DFT results

Formula	System	Theory	Remark	Wad of the Cu/PtSi interface with Cu below [J/m2]
interface between fcc Cu(111) and MnP-type PtSi(010)	listed from the bottom up, matched at 24:4 surface cells, strained by up to 1.2%, each crystal's close-packed rows turned from the last one's by 8°	r²SCAN	this method missed its lab check; an idealized interface	2.51